First-principles data

* Na2Cd3Se4 (P-43m): DFT-PBEsol lowest optical phonon at the zone centre (negative if imaginary) 47.56 cm⁻¹
* rutile GeO2: PBEsol+U electron effective mass 0.23 electron masses
* hexagonal CsMgCl3 (P63/mmc), -0.75% uniaxial strain along [0001]: DFT (LDA) volume 25.8 Å³ per atom
* MoCo3Si8 (Cmmm): DFT-PBE density of states within about 0.4 eV of the Fermi level 0.452 states/eV per atom
* wurtzite GaN (P63mc): DFT-PBE density 5.912 g/cm³, mean distance to the nearest neighbour 1.967 Å, lattice constant a 3.218 Å, lattice constant c 5.243 Å, mean distance from the Ga site to its 4 nearest neighbours 1.969 Å; vs measured: density = 6.109 g/cm³ (hexagonal, single crystal), a = 3.18, c = 5.16 Å
* Sc5AlN6 (C2/m), (001) biaxial strain, ε = +0.8%: PET-OMAD-S (machine-learned potential) energy relative to the unstrained cell 1.790 meV/atom, mean in-plane stress, positive in tension 3.322 GPa
* ordered Sn0.5Ge0.5Se0.5Te0.5, free-standing 2D crystal, uniaxial ε = +1.6% along the shortest lattice translation: HSE06@PBE (remark: doubtful) electron affinity 3.09 eV
* Ba2CdTeS6 (I4/m): DFT (LDA) density of states within about 0.2 eV of the Fermi level 0.206 states/eV per atom
* Sc3NO3 (R-3m): DFT-PBEsol theoretical band gap 1.85 eV
* Ti3WCo8 (R3m): MS2 theoretical band gap 0.00 eV
* Fe2OSeI2 (P4mm): rev-vdW-DF2 density of states within about 0.2 eV of the Fermi level 0.926 states/eV per atom, spin polarisation near the Fermi level -49.74 %, largest spin moment on one atom 2.049 μB
* LiBaV2F11 (I4/m): PBE+U volume 11.9 Å³ per atom
* B2 OsZr: DFT-PBEsol formation energy -0.52 eV per atom
* CuGaF4 (Cmmm): PBE+D3(BJ) (remark: doubtful) density of states within about 0.2 eV of the Fermi level 0.230 states/eV per atom
* ordered Cd0.5Zn0.5O (P-6m2): DFT-PBE density 6.188 g/cm³, mean distance to the nearest neighbour 2.148 Å, lattice constant a 3.720 Å, lattice constant c 4.698 Å, mean distance from the Cd site to its 5 nearest neighbours 2.228 Å
* ScCd2 (Fd-3m), at the lattice parameters of ScAl2: DFT-PBE density of states within about 0.2 eV of the Fermi level 1.091 states/eV per atom
* Ge3N4 (P31c), +3.6% uniaxial strain along [0001]: DFT-PBEsol energy relative to the unstrained cell 12.78 meV/atom, uniaxial stress, positive in tension 9.186 GPa
* GaTe, free-standing 2D crystal, in-plane ε_xx = ε_yy = -1%: DFT-r2SCAN hole mass (harmonic mean over directions) 2.061 m_e, energy relative to the unstrained cell 2.082 meV/atom, mean in-plane stress, positive in tension -0.848 N/m
* PbS (P63/mmc): WC theoretical smallest direct gap 1.328 eV; vs measured: PbS (rocksalt, Fm-3m): smallest direct gap = 0.41 eV (300 K, direct)
* Na2CuCl3 (P-3m1), pressurized to 12 GPa: DFT-PBEsol lattice constant a 3.594 Å, lattice constant c 8.580 Å, density 3.735 g/cm³, mean distance to the nearest neighbour 2.497 Å, shortest distance from Cu to its first shell of neighbours 2.426 Å, longest distance from Cu to its first shell of neighbours 2.426 Å
* ZrVN2 (P4/mmm): DFT-PBEsol magnetic moment 0.20 μB per atom
* hunchunite (Au2Pb), (001) biaxial strain, ε = -0.8%: DFT-r2SCAN (remark: doubtful: the k-mesh, or the interpolation on it, may be too coarse; without LO-TO splitting) highest zone-center phonon 177 cm⁻¹
* TiSiC2 (P3m1), +1.5% biaxial strain parallel to (0001), zero out-of-plane strain: DFT-HSE06 theoretical smallest direct gap 1.791 eV
* Ge3Si5 (Pm), -0.8% uniaxial strain along [100]: PET-OMat-S (machine-learned potential) volume 21.4 Å³ per atom
* K3Sb2Cl9 (P321): DFT-PBEsol electron effective mass 0.92 electron masses
* Cs2PbO3 (Cmcm): HSE06@PBE theoretical band gap 2.97 eV
* Zr2SnPtS8 (C2/m), (100) biaxial strain, ε = -1.2%: DFT-PBE longest distance from Sn to its first shell of neighbours 2.699 Å, strain normal to the (100) plane 1.121 %
* YNbO4 (Cmmm): MACE-MPA-0 (machine-learned potential) bulk modulus 161 GPa
* SnSSe (Cc): DFT-r2SCAN (remark: doubtful) hole mass (harmonic mean over directions) 1.002 m_e
* bütschliite K2CaC2O6, (0001) biaxial strain, ε = +1.5%: PBEsol+D3 theoretical smallest direct gap 4.308 eV
* InScMn2O6 (P-3m1), (0001) biaxial strain, ε = -2.4%: DFT-PBEsol magnetic moment 0.72 μB per atom
* Nb7Mn3Si8 (Cmmm): DFT-PBE formation energy -0.42 eV per atom